Computed values

Compound	Symmetry	System	Method	Remark	Result
the gas-phase dissociation GeHCl2 → GeHCl + Cl	-	-	CCSD(T)//ωB97X-D3(BJ)	not checked against measurements	0 K bond dissociation energy 2.52 eV
methylated amorphous SiO2 (a model of SiOCH), with 2.8 Si-CH3 and 1.4 OH per nm²	-	reaction O-H* + Ru(EtCp)2 → O-Ru(EtCp)* + EtCpH (Ru(EtCp)2 = bis(ethylcyclopentadienyl)ruthenium) at a full inhibitor layer of butyl(dimethylamino)dimethylsilane (bound by SiMe2(nBu)(NMe2) + H* → SiC6H15* + C2H7N; 0.7 per nm²), 1.45 nm² cell, gas at 10 Pa	transition-state theory on rev-vdW-DF2//r²SCAN+rVV10	not checked against measurements; one patch of a glass that a learned potential made; the slab may have a lower form; with estimated vibrations	Arrhenius parameter Ea for the rate constant from the adsorbed state at 250 °C 2.54 eV; log10 of the rate constant from the adsorbed state in s⁻¹ at 250 °C -11.3; log10 kr (reverse reaction, kr in s⁻¹) at 250 °C 6.7; −kB d ln k_des/d(1/T) of the gaseous product at 250 °C 1.47 eV; log10 k_des (k_des in s⁻¹) for the gaseous product at 250 °C 5.1; log10 of the reactive sticking probability at 250 °C -26.1
Ag	Fm-3m, No. 225	intrinsic-type stacking fault on the (111) plane, 2% in-plane biaxial tension (strain)	r2SCAN	rough	excess volume per unit fault area, ΔV/A 0.02 angstrom
single Ta atom on S-deficient freestanding monolayer 1T-TiS2, with a closest pair of S atoms removed from the top and bottom surfaces	-	-	rev-vdW-DF2 on r²SCAN+rVV10 geometries	not checked against measurements; the empty opening is metastable; a trap on the path costs more to leave; assumes that the spin changes freely	permeation barrier across the sheet, referenced to the landing site 1.22 eV
gaseous W(NtBu)(NMe2)2	-	name: (tert-butylimido)bis(dimethylamido)tungsten	ωB97M-V//ωB97X-D3(BJ)	-	weight of W-centered 5d orbitals in the vertical-ionization hole orbital 67 %; weight of W-centered 6s orbitals in the vertical-ionization hole orbital 30 %; r_rms of the orbital vacated on vertical ionisation 1.5 angstrom
diamond cubic Si	-	Cr interstitial defect, total magnetization (μB): 5 for q = +1, 4 for q = 0	HSE06	one charge would lose its carrier to a band; depends on the cell's size; such values missed their lab check	photoluminescence linewidth at 0 K for recombination of a valence-band hole with the defect in charge state 0 0.06 eV
amorphous InGaZnO4 generated with a cooling rate of 270 K/ps	-	O atom (bonded to 2 In and 1 Zn at 1.97 to 2.08 Å), undefected host, quenched structure no. 1	r2SCAN	such values missed their lab check; a learned potential made the glass	¹⁷O quadrupolar coupling constant C_Q 5.69 MHz; quadrupolar asymmetry 0.04
a single Mg adatom on Ru(0001)	-	-	RPBE	the same calculation in r2SCAN+rVV10 missed its lab check on barriers	lowest hopping diffusion barrier 0.057 eV
polar orthorhombic (Pca21) ZrO2 with Al on 6.25% of the cation sites and compensating vacancies on 1.56% of the O sites	-	(001) film at -2% biaxial strain, one quasi-random Zr30Al2O63 cell, single domain, axis 1 the long one and 3 along the polarization as counted from fluorite	r²SCAN+rVV10	not checked against measurements	stiffness matrix element C11 394 GPa; stiffness matrix element C22 399 GPa; stiffness matrix element C33 422 GPa; stiffness matrix element C23 150 GPa; stiffness matrix element C13 122 GPa; stiffness matrix element C12 179 GPa
rutile TiO2	P42/mnm, No. 136	F-for-O substitution, charge 0, spin 1/2, about Cs symmetry, nucleus: F with 3 Ti at 2.08 to 2.14 Å, part of the defect, 2.08 Å from the atom with the most spin	PBEsol on HSE06 geometries	in a test radical the isotropic part was over 25% off the all-electron value	a_iso(¹⁹F) -5.18 MHz; ¹⁹F axial hyperfine parameter (A∥ − a_iso)/2 8.12 MHz
H + Re system (two neutral atoms in free space)	-	lowest electronic state found, head-on collision, vs. center-of-mass energy	scalar-relativistic Hartree-Fock	not checked against measurements	distance of closest approach r0 at E = 300 eV 0.3714 angstrom; distance of closest approach r0 at E = 1000 eV 0.2231 angstrom; distance of closest approach r0 at E = 3000 eV 0.1294 angstrom
a-InGaZnO (In:Ga:Zn = 4:1:1)	-	O atom (bonded to 3 In and 1 Ga; 3.37 Å from the defect) at interstitial H (charge -1; as a hydroxyl; nearest metals In at 2.4 Å, Zn at 2.6 Å, In at 2.8 Å, In at 2.8 Å and In at 3.1 Å)	r2SCAN	not checked against measurements; a learned potential made the glass; metals trap two of the electrons, and in HSE06 such forms are almost never as stable as charge +1; includes a lasting rearrangement of the glass; without the cell's charged background, about 0.2 eV higher per unit of positive charge; with the core hole its sign may differ	initial-state O 1s core-level binding energy shift relative to the O average in the defect-free film -0.28 eV; O 1s binding energy shift in the initial-state approximation, relative to the same atom without the defect 0.02 eV
the gas-phase dissociative ionization e⁻ + AsI2 → AsI⁺ + I + 2 e⁻	-	-	CCSD(T)//ωB97X-D3(BJ)	not checked against measurements	thermodynamic threshold energy at 0 K 10.24 eV
hexagonal BN	-	P-for-B substitution	r²SCAN+rVV10 with HSE06 band edges	the host's gap may be too narrow	(0/+1) thermodynamic transition level above the valence band edge 1.68 eV; donor ionization energy (0/+1) 3.83 eV
[Fe(NH3)3(H2O)3]2+ in water	-	quintet complex with an octahedral structure	B3LYP-D4/C-PCM with no outer waters	-	shortest bond length from Fe to ammonia 2.177 Å; longest bond length from Fe to ammonia 2.194 Å; r_min(Fe–O_water) 2.223 angstrom; max. iron–water bond length r(Fe–Ow) 2.235 angstrom
Al	Fm-3m, No. 225	interstitial nitrogen paired with off-centre substitutional sulfur on the aluminum site, supercell: 108 sites, separation: 3.40 Å, shared host neighbors: none, Al neighbors: 4 for N, 3 for S	r2SCAN	not checked against measurements; may include binding to the vacancy beside S	binding energy Eb (positive values indicate an attractive interaction) -0.510 eV
a 5-layer stack of WS2 in AbA BcB CaC AcA BaB stacking	-	sites lettered from the bottom, anions in capitals	optB86b-vdW	not checked against measurements	average electrostatic potential at the atoms of layer 2 relative to those of layer 1 (layers numbered from the bottom) -49.7 mV; average electrostatic potential at the atoms of layer 3 relative to those of layer 2 (layers numbered from the bottom) -57.8 mV; average electrostatic potential at the atoms of layer 4 relative to those of layer 3 (layers numbered from the bottom) -0.1 mV; average electrostatic potential at the atoms of layer 5 relative to those of layer 4 (layers numbered from the bottom) 49.7 mV
intermetallic SrBi3	Pm-3m, No. 221	r2SCAN-optimized geometry	PBEsol + Boltzmann transport with a constant relaxation time	the same calculation in r2SCAN missed its lab check on Hall coefficients for a constant mean free path; without dispersion, so weakly bound layers or chains may lie too far apart	low-field ordinary Hall constant at 295 K (positive if hole-like) 1.22 ×10⁻¹⁰ m³/C
amorphous SiOₓ with x = 1.75 (modelled as Si40O70)	-	reaction Si-O + HF → Si-F + H-O of one molecule with one Si-O bond, at one 1.65 Å bond picked for a low transition state, with the attacked Si bonded to 3 O and 1 Si, and the leaving O to 2 Si at an angle of 135° to the bond	r²SCAN+rVV10	this method missed its lab check on reaction energies; the glass is a bond-switching model	ΔrG at 25 °C and gas partial pressures of 1 bar each -0.35 eV; ΔrG at 400 °C and gas partial pressures of 1 bar each 0.20 eV; ΔrG at 900 °C and gas partial pressures of 1 bar each 0.91 eV
HfO2:(Al,F) in the polar Pca2₁ phase, 3.12% cation-site Al and 1.56% anion-site F	-	σ = 0, single SQS configuration, Hf31AlO63F	r2SCAN	not checked against measurements	average ion-clamped dielectric constant ε∞ 4.63
bare, distorted (100) surface of cubic TaN	-	N atom (bonded to 2 Ta of the surface) of reacted NF3 (split into N (on Ta) and 3 × F (on Ta)), coverage = 0.65/nm2	PBEsol ΔSCF on r²SCAN+rVV10 geometries	its lab check passed, but had no case like this; the thin slab distorts; the surface is metastable, as it has a lower form; the slab is probably too thin, so it may be 0.4 eV off; other products may be lower	nitrogen 1s electron binding energy below the Fermi level after calibration against a single experimental peak 396.59 eV; ΔEB(N 1s) relative to the substrate line -2.05 eV
wurtzite CdSe	-	As-for-Cd substitution	HSE06 + a hydrogenic model with r²SCAN's band mass	spin-orbit coupling matters here, and is left out	(0/+1) thermodynamic transition level above the valence band edge 1.57 eV; donor ionization energy (0/+1) 0.02 eV
Ir(001)/Pca2_1-Hf0.5Zr0.5O2(001)/Ir(001) junction in short circuit	-	8 cation planes thick, ordered alloy, fcc Ir strained to fit the film, abrupt single-domain model, polarization counted from cubic fluorite, at the interface that the polarization points toward	r²SCAN+rVV10	not checked against measurements; the electrode is strained by up to 7.4%; an electrode reconstructed	interface distance d from the film's terminal cations to the electrode's first atomic layer 2.35 angstrom; interface-plane rumpling on the electrode side 0.40 angstrom; total Bader charge in the interface-side half of the electrode slab -2.45 e/nm²; avg. Bader charge, outermost film O -1.17 e; height of the film's outermost O atom relative to its last cation plane 0.18 angstrom
CpH adsorbed on Si-terminated IrSi(011) (axes b < a < c)	-	-	RPBE//rev-vdW-DF2	the same calculation in rev-vdW-DF2 missed its lab check	adsorption energy E_ads (negative = bound) -0.68 eV; energy of formation from CH4(g) and H2(g) 5.82 eV
gas-phase dissociation C2Cl4⁺ → CCl2⁺ + CCl2	-	parent molecule: tetrachloroethylene	ωB97M-V//ωB97X-D3(BJ)	not checked against measurements	dissociation energy D_0 4.95 eV
gas-phase ion-pair formation e⁻ + SiCl2(NHtBu) → SiCl(NHtBu)⁺ + Cl⁻ + e⁻	-	-	r²SCAN-D4//ωB97X-D3(BJ)	not checked against measurements	thermodynamic threshold energy at 0 K 7.54 eV
reaction of IrH(CO)4(g) with 4 H2O(g) to give Ir(s), 4 CO2(g) and 9/2 H2(g)	-	-	ωB97M-V with measured sublimation enthalpies	this method missed its lab check	reaction enthalpy at 298 K -0.12 eV
bare TiN(100)	-	ordered monolayer of the phosphonic acid C12H27O3P (R-PO(OH)2 → RPO3H* + ½ H2, R = dodecyl), 4.48 molecules per nm², 2 per cell	optB88-vdW on rev-vdW-DF2 geometries	not checked against measurements; noisy by about 0.05 eV	Φ_bare 3.18 eV
phosphosilicate glass with one P to eight Si (modelled as Si32P4O74)	-	reaction P=O + H2O → P(OH)-OH of one molecule with one P=O bond, at one 1.45 Å bond picked for a low transition state, with the attacked P bonded to 4 O, and the double bond's O to 1 P	rev-vdW-DF2 on r²SCAN+rVV10 geometries	barely checked against measurements; the glass is a bond-switching model; probably about 0.2 eV too low, to judge by coupled cluster on molecules	energy of the transition state with respect to the separated reactants (free molecule and glass) 0.74 eV; E_act with respect to the molecule's most favorable state next to the bond 1.12 eV
wurtzite ZnO	P63mc, No. 186	Li-for-Zn substitution complexed with a missing Zn atom, charge -2, spin 1/2, about C1 symmetry, nucleus: Zn with 4 O at 1.93 to 1.99 Å, 3.48 Å from the atom with the most spin	DD-PBE0 on HSE06 geometries	-	CQ(⁶⁷Zn) -9.43 MHz; Voronoi spin population of the atom -0.001 electrons
a-InGaZnO (In:Ga:Zn = 10:1:1)	-	Ga atom (bonded to 5 O; 2.47 Å from the defect) at an O vacancy holding two H (charge +2; as one H on metal and a hydroxyl; the missing O was bonded to 3 In and 1 Zn; nearest metals In at 1.9 Å, In at 2.3 Å, Zn at 2.6 Å, In at 2.8 Å and In at 3.4 Å)	r2SCAN	not checked against measurements; a learned potential made the glass; without the cell's charged background, about 0.2 eV higher per unit of positive charge; with the core hole its sign may differ	initial-state Ga 1s core-level binding energy shift relative to the Ga average in the defect-free film 0.05 eV; Ga 1s binding energy shift in the initial-state approximation, relative to the same atom without the defect 0.01 eV
gaseous TiCl3	-	name: titanium trichloride	B2GP-PLYP-D3(BJ)//ωB97X-D3(BJ)	not checked against measurements	adiabatic IE 8.76 eV; electron affinity (vertical) 1.55 eV; electron affinity (adiabatic) 2.00 eV; VDE of the anion 2.48 eV